{"compound": "dissociation of adsorbed CH3NHC into adsorbed CH3NC and an adsorbed H atom on Ni-terminated δ-Ni2Si(100) (axes b < a < c)", "method": "RPBE//rev-vdW-DF2", "activation barrier from the adsorbed reactant [eV]": 0.91}
{"compound": "dried a-SiO2 with strained, exposed Si atoms and 1.4 free OH groups per nm²", "system": "W atom (in F5W; bonded to 5 F, and to O of the surface) of reacted WF6 (split into F5W (on O) and F (on Si)), surface concentration Γ = 0.69 nm⁻²", "method": "r²SCAN ΔSCF on r²SCAN+rVV10 geometries", "remark": "its lab check passed, but had no case like this; one small patch, and a learned potential made the glass; the surface is metastable, as it has a lower form; its calibration, in a metal, may not carry over; other products may be lower; less sure, as electrons probably drifted into a level that the hole pulls down; functionals disagree widely; less sure for a transition metal in a compound", "core-level W 4f7/2 binding energy (from the vacuum level of the adsorbate-free surface, calibrated to one measured line) [eV]": 43.89}
{"compound": "wurtzite GaN", "space_group": "P63mc", "system": "Pt on Ga's site, neutral, 3 unpaired electrons, averaged over directions", "method": "HSE06 (partly with r²SCAN force constants) + T-matrix and Boltzmann transport", "remark": "the same calculation in r2SCAN missed its lab check; leaves out scattering by the defect's spin or reorientation", "lattice thermal conductivity at 300 K (1e17 defects/cm³) [W/(m K)]": 237, "lattice thermal conductivity at 300 K (1e18 defects/cm³) [W/(m K)]": 225, "lattice thermal conductivity at 300 K (1e19 defects/cm³) [W/(m K)]": 184, "lattice thermal conductivity at 300 K (1e20 defects/cm³) [W/(m K)]": 96.4, "lattice thermal conductivity at 300 K (1e21 defects/cm³) [W/(m K)]": 30.6}
{"compound": "(110)-oriented silicon with hydrogen surface termination outside the reaction site", "system": "band of the wag of SiH2 bonded to Cl and Ge (one mode per cell) at the reacting site after the step SiH2Cl2(g) → SiH2Cl* + Cl* (at two bonded surface atoms (bare Ge and bare Ge)), cell covering 1.3 square nanometres", "method": "DFT-PBEsol", "remark": "the product may have lower forms", "harmonic wavenumber [cm-1]": 749}
{"compound": "otherwise Cl-passivated Ge(001)-2×1 surface", "system": "reaction PH3(g) → PH2* + H* (dissociative adsorption) at the two atoms of one dimer (bare Ge and bare Ge), cell cross-section 2.56 nm² parallel to the surface", "method": "r²SCAN+rVV10", "remark": "this method missed its lab check on barriers", "activation barrier (from the adsorbed state) [eV]": 1.02, "transition-state energy (relative to the separated reactants) [eV]": -0.48, "reverse barrier [eV]": 1.29}
{"compound": "Sn5La3", "space_group": "Cmcm", "system": "r2SCAN-relaxed structure, b < a < c", "method": "HSE06 + Boltzmann transport with a constant mean free path", "remark": "not checked against measurements", "transverse orbital magnetoresistance Δρ/ρ (averaged over three axes, with field times mean free path at 100 T nm) [%]": 4.7, "transverse orbital magnetoresistance Δρ/ρ (averaged over three axes, with field times mean free path at 1000 T nm) [%]": 87, "longitudinal orbital magnetoresistance Δρ/ρ (averaged over three axes, with field times mean free path at 100 T nm) [%]": 2.5, "longitudinal orbital magnetoresistance Δρ/ρ (averaged over three axes, with field times mean free path at 1000 T nm) [%]": 36}
{"compound": "excess oxygen atom in a-W2C", "system": "mean over cells, most stable site half filled in equilibrium with ideal triplet O2 gas", "method": "DFT-r2SCAN", "remark": "not checked against measurements; a learned potential made the glass", "log10 of the gas pressure in bar (25 °C)": -64.0, "log10 of the gas pressure in bar (100 °C)": -49.1, "log10 of the gas pressure in bar (400 °C)": -23.0}
{"compound": "plasma-free ALD of Ru metal on Ru(0001) with RuO4 and cyclohexa-1,3-diene", "system": "doses: 10 Pa for 2 s then 100 Pa for 10 s, with 5 s purges, chd: 1,3-cyclohexadiene", "method": "a mean-field microkinetic model on RPBE//rev-vdW-DF2 (worse than guessing on published processes)", "remark": "this model missed its lab check; no growth of Ru; that may be false, as this functional puts deposition too far uphill", "net Ru growth per cycle (100 °C) [atoms/nm²]": 0.00}
{"compound": "the aqueous equilibrium [Y(H2O)8]³⁺ + NO3⁻ ⇌ [Y(NO3)(H2O)7]²⁺ + H2O", "system": "ligand, in any protonation state: nitrate", "method": "ωB97M-V/C-PCM//B3LYP-D4 with no outer waters", "remark": "the same calculation in ωB97M-V/SMD missed its lab check", "log10 of the binding constant at 25 °C": 5.9}
{"compound": "amorphous InGaZnO4 of low density (5.53 g/cm³)", "system": "O atom (bonded to 4 In; 3.52 Å from the defect) at interstitial H (charge +1; as a hydroxyl; nearest metals Zn at 2.6 Å, In at 2.7 Å, In at 2.8 Å, Ga at 3.2 Å and Ga at 3.2 Å)", "method": "LAK on r²SCAN geometries", "remark": "such values missed their lab check; a learned potential made the glass; includes a lasting rearrangement of the glass; the sign means little, as η is near 1", "quadrupole coupling C_Q of ¹⁷O [MHz]": 0.48}
{"compound": "gas-phase reaction TeEt2 + NH3 → TeEt(NH2) + C2H6", "method": "CCSD(T)//PBE0-D3(BJ)", "remark": "not checked against measurements; the barrier from the reactants' complex may be much higher", "activation enthalpy at 298 K (one step, from separated reactants) [kJ/mol]": 291.2}
{"compound": "Al2O3 on In0.5Ga0.5As(110)", "system": "mean line of the regular Al atoms inside the amorphous Al2O3 in a stack", "method": "PBEsol ΔSCF on HSE06 geometries", "remark": "one small model of the interface; the alloy is an ordered stand-in", "core-level Al 2p binding energy (from the valence band maximum of In0.5Ga0.5As, calibrated to one measured line) [eV]": 75.74}
{"compound": "one Cu atom on free-standing monolayer 1T-PtSe2 with one Se vacancy in the upper face", "method": "rev-vdW-DF2 on r²SCAN+rVV10 geometries", "remark": "the same calculation in r2SCAN+rVV10 missed its lab check; the highest hop lies on one face, not in the crossing", "energy relative to the free atom (at the transition state for passing through) [eV]": -1.73, "energy relative to an adatom on the pristine sheet (at the transition state for passing through) [eV]": 0.01}
{"compound": "NH3 adsorbed on Mo(110) with a precoverage of 2.9 (CH3)3CN nm⁻²", "system": "1.75 nm² of surface per periodic cell", "method": "optB88-vdW//rev-vdW-DF2", "remark": "the same calculation in rev-vdW-DF2 missed its lab check on clean surfaces", "adsorption energy (negative if bound) [eV]": -0.84}
{"compound": "CO* dissociation to C* and O* on the Co/Si termination of CoSi(100)", "method": "rev-vdW-DF2", "remark": "not checked against measurements; the surface itself rearranges", "reaction energy (each species adsorbed separately) [eV]": 1.45}
{"compound": "clean α-Al2O3(0001) surface", "system": "surface Al atom (bonded to 3 O, and to I of the adsorbate; 0.6 Å above the adsorbate-free surface's top heavy atom; one of 2 alike) beside reacted SiH2I2 (split into SiH (on O), H (on Al) and 2 × I (on Al)), surface concentration Γ = 0.73 nm⁻²", "method": "HSE06 ΔSCF on r²SCAN+rVV10 geometries", "remark": "its lab check passed, but had no case like this; its calibration, in a metal, may not carry over; other products may be lower", "core-level Al 2p3/2 binding energy (from the vacuum level of the adsorbate-free surface, calibrated to one measured line) [eV]": 78.16}